Q: What does r²SCAN+rVV10 give for trigonal discandium carbide (011̄1) deposited on stannite-type silver zinc tin sulfide (103) (remark: this method failed a lab check: work of separation)?
A: The W_sep is 2.48 J m⁻².

Task: estimate the r²SCAN+rVV10 result for rhombohedral yttrium oxyfluoride (0001) deposited on trigonal lanthanum oxide (0001).
Answer: W_sep 1.55 J m⁻², d_min (film–substrate) 2.38 Å and interface dipole 1.32 eV